DFT results

MFM capacitor at V = 0 (film: Pca21 Hf₀.₅Zr₀.₅O₂ (001), both electrodes: Mo (110)), 8 cation planes thick, ordered alloy, bcc Mo strained to fit the film, abrupt single-domain model, polarization counted from cubic fluorite, with Nb in place of all the outermost cations and 1/2 O added for each outermost cation at its top interface by TASK on r2SCAN+rVV10 geometries (remark: not checked against measurements; such voltages were far off in lab checks, mostly with the wrong sign) → (φn^top − φn^bottom)/e at zero displacement field 0.38 V
ring opening of adsorbed cyclo[C(CH)CHCHCHCH] to adsorbed CHCHCHCHCCH on the Si-terminated (011) surface of PtSi (lattice parameters b < a < c) by rev-vdW-DF2 → dTS(C–C) of the breaking bond 2.36 Å, magnitude of the imaginary vibrational wavenumber at the saddle point, slab kept rigid 373 1/cm, net adsorbate charge at the transition state from Bader analysis -1.46 e, ΔE_ZPE‡ for the forward reaction -0.13 eV
beta-Si3N4 [P63/m], interstitial Fe, charge +1, spin 3/2, about S6 symmetry, nucleus: Fe with 6 N at 2.44 Å, part of the defect and with the most spin by DD-PBE0 on HSE06 geometries (remark: transition-metal guests' couplings missed their lab check; the orbital term is left out, and may be large) → isotropic component of the ⁵⁷Fe A tensor -17.3 MHz, b(⁵⁷Fe) in A∥ = a + 2b -0.37 MHz
interstitial N₂ molecule in amorphous In-Ga-Zn oxide (In:Ga:Zn = 2:3:1), at a site beside a void where it rests at charge 0 as an N2 molecule, with N bonded to In at 2.53 Å, and N bonded to no metal, Fermi level at the conduction band minimum, against N2 gas by DD-PBE0 (remark: a learned potential made the glass; not checked against measurements; without dispersion; one site in one model) → formation energy in charge state 0 1.61 eV
V_O point defect at the 180° DW on (010) in o-HfO₂ (Pca2_1), with the tetragonal pattern kept and the polar layers in register, charge +2, defect at (0.25, 0.75, 0.25) of the non-polar parent's cell, 3-fold O site, one defect per 106 Å² of wall, wall moving with oxygen staying in its cation tetrahedron by LDA on r2SCAN+rVV10 geometries (remark: not checked against measurements; a lower form on the path isn't counted; uncorrected for its images' field, which can attract the wall) → overall energy barrier for the domain wall to pass the defect, easier direction 0.778 eV, largest overall uphill energy for the domain wall to get past the defect, harder of the two directions 0.790 eV
HI adsorbed at the Al-terminated γ-TiAl(110) surface by rev-vdW-DF2 (remark: this method missed its lab check on binding energies) → Gibbs adsorption energy within the harmonic approximation at 200 °C and 10 Pa 0.74 eV, Gibbs adsorption energy within the harmonic approximation at 300 °C and 10 Pa 0.95 eV, Gibbs adsorption energy within the harmonic approximation at 400 °C and 10 Pa 1.15 eV
amorphous InGaZnO₄ cooled from the melt at 3 K/ps, O atom (bonded to 3 In and 1 Zn; 3.69 Å from the defect) at interstitial H (charge -1; as H on metal; nearest metals Zn at 1.8 Å, In at 2.0 Å, Zn at 2.1 Å, Ga at 3.1 Å and Ga at 3.4 Å) by r2SCAN meta-GGA (remark: such values missed their lab check; a learned potential made the glass; usually not the lowest form at this charge; includes a lasting rearrangement of the glass) → electric quadrupole coupling constant C_Q of the O-17 nucleus 2.51 MHz, η (EFG) 0.72
amorphous Al2O3 with 7.2 OH per nm², reaction OH* + pyrrole → NC4H4* + H2O, 1.11 nm² cell by optB88-vdW//r2SCAN+rVV10 (remark: r2SCAN+rVV10 missed its lab check on barriers; one patch of a glass that a learned potential made; other bonds change too; the slab has a lower form) → ΔETS (vs. separated reactants) 0.07 eV
CuAu-type In₀.₅Ga₀.₅As, arsenic–gallium divacancy (V_{As}–V_{Ga}), In and Ga in alternate (001) planes (the real alloy is mostly random), charge -2, atom: Ga with 3 As at 2.41 Å, 3.0 Å from the defect by PBEsol ΔSCF on r2SCAN geometries (remark: such values missed their lab check, which had only other elements; one k-point can split like atoms by about 0.3 eV) → EB(Ga 2p) − EB(Ga 2p, perfect crystal) -0.02 eV
surface reaction CCCH(O)O_ads → HCOO_ads + C2_ads over Mo(321) by RPBE//rev-vdW-DF2 (remark: not checked against measurements) → reaction energy for separately adsorbed reactants and products -0.97 eV
5-layer stack of BN in Ab Bc Ca Ac Ba stacking, sites lettered from the bottom, anions in capitals by r2SCAN+rVV10 (remark: not checked against measurements) → change in average atomic-site electrostatic potential from layer 4 to layer 5 (numbered from the bottom up) -142.2 mV, transferred electron density Δn from layer 4 (lower) to layer 5 (upper) 3.29 ×10¹² cm⁻²
amorphous In-Ga-Zn oxide (In:Ga:Zn = 10:1:1), In atom (bonded to 6 O at 2.12 to 2.26 Å), defect-free, quenched sample 4 by HSE06 on r2SCAN geometries (remark: such values missed their lab check, which had only other elements; a learned potential made the glass) → ¹¹⁵In NQCC (C_Q) -117 MHz
the gas-phase dissociative electron attachment e⁻ + 4-MeC6H4NH2 → C6H6N⁻ (SMILES Nc1cc[c]cc1) + CH3, parent molecule: 4-methylaniline by B2GP-PLYP-D3(BJ)//ωB97X-D3(BJ) (remark: not checked against measurements) → thermodynamic threshold energy at 0 K 3.43 eV
amorphous SiO2 with 4.1 F per nm², surface O atom (bonded to Si, and to C of the adsorbate; 1.1 Å below the adsorbate-free surface's top heavy atom) beside reacted MeCHO (inserted into a surface Si-O bond), coverage 0.69 per nm² by r2SCAN on r2SCAN+rVV10 geometries (remark: one small patch, and a learned potential made the glass; the surface is metastable, as it has a lower form; other products may be lower) → atoms-in-molecules (AIM) charge on O in the ground state -1.40 e, Bader charge of O with the core hole (hole charge included) -0.78 e
CuCl₂(001) surface, ligand transfer Cl* + H(Me2amd) → Me2amd* + HCl (Me2amd = N,N'-dimethylacetamidinate), which hands Me2amd to a top Cu atom (originally bonded to 4 Cl), 1.67 nm² cell by HSE06-D3(BJ)//r2SCAN+rVV10 (remark: r2SCAN+rVV10 missed its lab check on barriers; a higher saddle may lie on the way; a lower magnetic state may exist; a lower path may exist; a surface atom is also pulled from its site; its electronic state is in doubt; the saddle may be that of another motion) → activation barrier relative to the adsorbed state 2.21 eV, apparent activation barrier relative to the separated reactants 1.74 eV, Ea,rev (from the adsorbed products) -0.13 eV
LaCu₂Si₂ [I4/mmm], r2SCAN structure by HSE06 + Boltzmann transport with a constant mean free path (remark: the same calculation in r2SCAN missed its lab check) → ordinary Hall coefficient for B ∥ a and ωcτ ≪ 1 at 295 K (RH < 0 for electrons) 4.26 ×10⁻¹⁰ m³/C, weak-field ordinary Hall constant at 295 K for a c-axis field (positive if hole-like) 1.79 ×10⁻¹⁰ m³/C, 295 K ordinary Hall coeff. (low field, avg. over directions, − for electrons, + for holes) 3.44 ×10⁻¹⁰ m³/C
Σ5 (210)[001] symmetric tilt grain boundary in θ-CuAl2 by r2SCAN + Landauer transport (remark: this method missed its lab check on pure metals' clean boundaries; may include another fault beside the boundary) → resistance–area product (RA) 0.615 fΩ m², electron reflection coefficient R (mean) 36.0 %, conductance per area from the Landauer formula 0.5857 ×10¹⁵ S/m²
mono-H-terminated Si(111), one H per top-layer Si, etch step (*Si)SiHF2 + HF(g) + H2O(g) → *SiH + H2O(g) + SiHF3(g) (HF breaking the last Si-Si back bond, with H2O as the proton's relay), 1.15 nm² cell by rev-vdW-DF2//r2SCAN+rVV10 (remark: r2SCAN+rVV10 missed its lab check on barriers) → activation barrier relative to the adsorbed state 1.06 eV, apparent activation barrier relative to the separated reactants 0.30 eV, Ea,rev (from the adsorbed products) 1.91 eV
disilicon dinitride oxide [Cmc2₁], pair made of a C dopant on a N site and a C dopant on a N site (C_{N}–C_{N}), charge +1, spin 1/2, about C1 symmetry, nucleus: O with 2 Si at 1.59 to 1.63 Å, 2.77 Å from the atom with the most spin by HSE06 hybrid DFT (remark: this charge is never the stable one) → site-projected net spin of p character (PAW sphere) 0.018 electrons
fluorinated monoclinic ZrO2(-111), with 18.0 F per nm², etch step *ZrF4 + HF(g) → *ZrF4-F + H (on 1 O) (HF splitting its H-F bond), at a site with one Zr that starts bonded to O at 1.97, O at 1.99, O at 2.24, F at 2.02, F at 2.07, F at 2.16 and F at 2.36 Å, 1.33 nm² cell by r2SCAN+rVV10 (remark: the surface is metastable, as it has a lower form) → highest occupied orbital energy of the initial slab on the absolute vacuum scale -9.63 eV, lowest unoccupied orbital energy of the initial slab on the absolute vacuum scale -4.92 eV, transition-state shift in the cell's outward dipole moment, referenced to the surface before the step -0.11 e Å
K₃Hg₁₁ [Immm], r2SCAN structure, axes a < b < c by r2SCAN meta-GGA → (ρ₀λ)_a, constant mean free path 26.0 ×10⁻¹⁶ Ω m², (ρ₀λ)_b, constant mean free path 32.9 ×10⁻¹⁶ Ω m², c-axis ρ₀λ figure of merit in the constant-mean-free-path approximation 30.1 ×10⁻¹⁶ Ω m², ratio λ/⟨σ⟩ of mean free path to direction-averaged conductivity (constant λ) 29.4 ×10⁻¹⁶ Ω m²
Hg2Cd [I4/mmm], r2SCAN structure by HSE06 + Boltzmann transport with a constant mean free path (remark: not checked against measurements; the lattice has imaginary phonons at 295 K in one or more functionals) → orbital magnetoresistance with the field perpendicular to the current (three-axis average, field × mean free path = 100 T nm) 2.1 %, orbital magnetoresistance with the field perpendicular to the current (three-axis average, field × mean free path = 1000 T nm) 44 %, longitudinal orbital MR ratio [ρ(B) − ρ(0)]/ρ(0) at Bℓ = 100 T nm, three-axis mean 1.5 %, longitudinal orbital MR ratio [ρ(B) − ρ(0)]/ρ(0) at Bℓ = 1000 T nm, three-axis mean 24 %
gaseous ZrCl4(PMe3), name: tetrachloro(trimethylphosphine)zirconium by ωB97X-D3(BJ) → Hirshfeld charge on Zr 0.51 e, lowest Hirshfeld partial charge on any Cl atom -0.22 e, max. Hirshfeld charge on one Cl atom -0.19 e, Hirshfeld charge on the trimethylphosphine ligand 0.28 e
hydrolysis of the Si–N bond in the silicon nitride cluster model Si(NH₂)₂F-NHSiH₃ by water in aqueous solution, 6 further explicit waters, in pure water, associative path by r2SCAN-D4/SMD//B3LYP-D4 (remark: this method missed its lab check) → Gibbs free energy change from the separated reactants to the fourth intermediate (an adduct) at 25 °C 3.9 kJ/mol, Gibbs free energy of the fifth intermediate (adduct) relative to the separated reactants at 25 °C -5.9 kJ/mol, ΔG‡ of the Si-N bond-breaking transition state TS6 with respect to the separated reactants at 25 °C 2.6 kJ/mol, Gibbs free energy change from the separated reactants to the product complex at 25 °C -64.2 kJ/mol